DFT results

We ran r2SCAN+rVV10 and r2SCAN on triclinic ZnAl2Te2Se2 (space group P1, No. 1) and found that its electron–LO-phonon coupling constant α_e is 0.448, its e⁻ polaron binding energy is 15 meV, its effective mass of the electron polaron is 0.27 m0, its hole Fröhlich coupling constant is 0.835, its hole-polaron binding energy E_b is 28 meV and its polaron mass for holes is 0.82 m0.